First-principles data

Task: estimate the B3LYP result for Cs4Li3AgTi2Te8 (#5) ((001) in-plane biaxial strain of +2%).
Answer: calculated smallest direct gap 2.655 eV